Calculated properties

bare Co(0001), ordered monolayer of the thiol C2H6S (R-SH → RS* + ½ H2, R = ethyl)
functional: rev-vdW-DF2
remark: not checked against measurements; a small difference, which magnifies errors
reaction energy ΔE$_{r}$ per molecule inserted into the monolayer (from 3.81 to 4.76 molecules/nm², negative if downhill): -1.8 eV
reaction energy ΔE$_{r}$ per molecule inserted into the monolayer (from 4.76 to 5.44 molecules/nm², negative if downhill): -1.5 eV

bare (110)-oriented molybdenum surface, ordered monolayer of the thiol C10H5F17S (R-SH → RS* + ½ H2, R = 1H,1H,2H,2H-perfluorodecyl)
functional: rev-vdW-DF2
remark: not checked against measurements; a small difference, which magnifies errors
reaction energy ΔE$_{r}$ per molecule inserted into the monolayer (from 2.38 to 2.86 molecules/nm², negative if downhill): -3.1 eV
reaction energy ΔE$_{r}$ per molecule inserted into the monolayer (from 2.86 to 3.58 molecules/nm², negative if downhill): -2.7 eV

a-Si$_{3}$N$_{4}$ slab terminated by NH$_{2}$ (4.3 nm⁻²) and NH (4.3 nm⁻²), inhibitor layer of butyltrihydroxysilane (bound by Si(nBu)(OH)3 + NH2* → SiC4H11O3* + NH3), 1.16 nm² surface unit cell
functional: r2SCAN+rVV10
remark: this method missed its lab check on layers' densities and losses; one patch of a glass that a learned potential made; the slab has a lower form
differential adsorption reaction energy per molecule, 0 → 0.9 molecules/nm² (negative = exothermic): -1.64 eV
differential adsorption reaction energy per molecule, 0.9 → 1.7 molecules/nm² (negative = exothermic): -1.62 eV
differential adsorption reaction energy per molecule, 1.7 → 2.6 molecules/nm² (negative = exothermic): -1.49 eV
differential adsorption reaction energy per molecule, 2.6 → 3.4 molecules/nm² (negative = exothermic): -1.35 eV
differential adsorption reaction energy per molecule, 3.4 → 4.3 molecules/nm² (negative = exothermic): -0.95 eV

bare (111)-oriented copper surface, ordered monolayer of the phosphonic acid C6H7O3P (R-PO(OH)2 → RPO3* + H2, R = phenyl)
functional: optB88-vdW on rev-vdW-DF2 geometries
remark: not checked against measurements; a small difference, which magnifies errors
reaction energy ΔE$_{r}$ per molecule inserted into the monolayer (from 3.64 to 4.55 molecules/nm², negative if downhill): -3.6 eV

a-Al$_{2}$O$_{3}$ slab with 7.2 surface OH per nm², inhibitor layer of 1,2-ethanedithiol (bound by ethanedithiol + OH* → C2H5S2* + H2O), 1.11 nm² surface unit cell
functional: rev-vdW-DF2//r2SCAN+rVV10
remark: r2SCAN+rVV10 missed its lab check on layers' densities and losses; one patch of a glass that a learned potential made; the slab has a lower form
differential adsorption reaction energy per molecule, 0 → 0.9 molecules/nm² (negative = exothermic): -0.15 eV
differential adsorption reaction energy per molecule, 0.9 → 1.8 molecules/nm² (negative = exothermic): -0.40 eV

a-SiO$_{2}$ slab with 4.1 surface OH per nm², inhibitor layer of p-toluidine (bound by toluidine + OH* → C7H8N* + H2O), 1.45 nm² surface unit cell
functional: rev-vdW-DF2//r2SCAN+rVV10
remark: r2SCAN+rVV10 missed its lab check on layers' densities and losses; one patch of a glass that a learned potential made; the slab has a lower form; this layer may not form
differential adsorption reaction energy per molecule, 0 → 0.7 molecules/nm² (negative = exothermic): 0.05 eV
differential adsorption reaction energy per molecule, 0.7 → 1.4 molecules/nm² (negative = exothermic): 0.14 eV
differential adsorption reaction energy per molecule, 1.4 → 2.1 molecules/nm² (negative = exothermic): 0.13 eV
differential adsorption reaction energy per molecule, 2.1 → 2.8 molecules/nm² (negative = exothermic): 0.21 eV

unmodified Cu$_{2}$O (111) surface, ordered monolayer of the thiol C10H5F17S (R-SH → RS* + H*, R = 1H,1H,2H,2H-perfluorodecyl, H* on a surface anion)
functional: BEEF-vdW on rev-vdW-DF2 geometries
remark: not checked against measurements; a non-stoichiometric surface may be more stable; a small difference, which magnifies errors; at one density or more, includes a rearrangement of the surface
reaction energy ΔE$_{r}$ per molecule inserted into the monolayer (from 1.61 to 2.15 molecules/nm², negative if downhill): -2.2 eV
reaction energy ΔE$_{r}$ per molecule inserted into the monolayer (from 2.15 to 3.23 molecules/nm², negative if downhill): -2.4 eV

a-TiO$_{2}$ slab with 4.1 surface OH per nm², inhibitor layer of acetylacetone (enol) (bound by Hacac + OH* → C5H7O2* + H2O), 1.46 nm² surface unit cell
functional: rev-vdW-DF2//r2SCAN+rVV10
remark: r2SCAN+rVV10 missed its lab check on layers' densities and losses; one patch of a glass that a learned potential made; sensitive to the site
differential adsorption reaction energy per molecule, 0 → 0.7 molecules/nm² (negative = exothermic): -0.87 eV
differential adsorption reaction energy per molecule, 0.7 → 1.4 molecules/nm² (negative = exothermic): -0.53 eV
differential adsorption reaction energy per molecule, 1.4 → 2 molecules/nm² (negative = exothermic): 0.02 eV
differential adsorption reaction energy per molecule, 2 → 2.7 molecules/nm² (negative = exothermic): 0.15 eV

bare (110)-oriented tungsten surface, ordered monolayer of the phosphonic acid C6H7O3P (R-PO(OH)2 → RPO3* + H2, R = phenyl)
functional: optB88-vdW on rev-vdW-DF2 geometries
remark: not checked against measurements; a small difference, which magnifies errors
reaction energy ΔE$_{r}$ per molecule inserted into the monolayer (from 3.54 to 4.04 molecules/nm², negative if downhill): -5.0 eV
reaction energy ΔE$_{r}$ per molecule inserted into the monolayer (from 4.04 to 4.72 molecules/nm², negative if downhill): -4.1 eV

H-passivated Si(111) surface with one H per top-layer Si, ordered monolayer of the alkene C12H7F17 (Si-H* + R-CH=CH2 → Si-CH2CH2R*, R = 1H,1H,2H,2H-perfluorodecyl)
functional: rev-vdW-DF2
remark: not checked against measurements; a small difference, which magnifies errors
reaction energy ΔE$_{r}$ per molecule inserted into the monolayer (from 2.23 to 2.61 molecules/nm², negative if downhill): -1.8 eV
reaction energy ΔE$_{r}$ per molecule inserted into the monolayer (from 2.61 to 3.13 molecules/nm², negative if downhill): -2.2 eV

unmodified TiN (100) surface, ordered monolayer of the carboxylic acid C9H18O2 (R-COOH → RCOO* + ½ H2, R = octyl)
functional: BEEF-vdW on rev-vdW-DF2 geometries
remark: not checked against measurements; a small difference, which magnifies errors
reaction energy ΔE$_{r}$ per molecule inserted into the monolayer (from 3.20 to 3.74 molecules/nm², negative if downhill): -3.4 eV
reaction energy ΔE$_{r}$ per molecule inserted into the monolayer (from 3.74 to 4.48 molecules/nm², negative if downhill): -2.6 eV

bare (110)-oriented tantalum surface, ordered monolayer of the carboxylic acid C9H18O2 (R-COOH → RCOO* + ½ H2, R = octyl)
functional: rev-vdW-DF2
remark: not checked against measurements; a small difference, which magnifies errors; at one density or more, a carboxylate has bent over, and binds through its carbon too
reaction energy ΔE$_{r}$ per molecule inserted into the monolayer (from 3.72 to 4.35 molecules/nm², negative if downhill): -3.1 eV
reaction energy ΔE$_{r}$ per molecule inserted into the monolayer (from 4.35 to 5.21 molecules/nm², negative if downhill): -1.2 eV